Calculated properties

In2GaAlN4 (I-4), Cd substituting for Ga, 1 in 4
functional: mBJ
largest on-site spin moment: 0.199 Bohr magnetons

monoclinic WMoS₃Se (Cm), nanosheet, 2-layer stack
functional: GLLB-SC
electron band mass: 0.40 m0

monoclinic ZrSnSSe₃ (Cm), nanosheet, 2-layer stack
functional: PBE+D3(BJ)
remark: doubtful
CBM depth below vacuum: 5.32 eV

Al2GaAs3 (I-4m2), (100) surface, 6.0 Å film
functional: PBE
CBM depth below vacuum: 4.90 eV

monoclinic Si₂GeN₄(010) slab (P2₁/m), slab thickness = 7.4 Å
functional: revPBE
IP: 5.46 eV

NbCrN (P4/nmm), neutral Cr vacancy, 24-atom cell
functional: PBE
average DOS within approximately ±0.4 eV of the Fermi level: 0.495 states/eV per atom

trigonal GaSb (gallium antimonide) (P3m1), neutral Ga_Sb defect, Sb-rich limit, 36-atom supercell
functional: r2SCAN
remark: doubtful
defect formation enthalpy ΔHf: 1.59 eV

tetragonal LaMn₂Si₂ (lanthanum manganese silicide) (I4/mmm), (101) face, slab thickness = 11.3 Å
functional: PBE
calculated Eg: 0.00 eV